Computed values

Within r²SCAN, YbCuSi (ytterbium copper silicide) (P63/mmc, #194) is found to have a bare conduction-electron plasma energy Ep of 3.42 eV, a lowest unscreened intraband plasma energy over electric-field directions of 1.04 eV, a lowest plasmon excitation energy of 3.14 eV, a spectral width of the transmission window above the plasmon of 0.00 eV, a LSPR quality factor −ε′/ε″ (λ = 633 nm) of 1.1 and an absorptance averaged over the solar spectrum in the opaque limit of 35 %.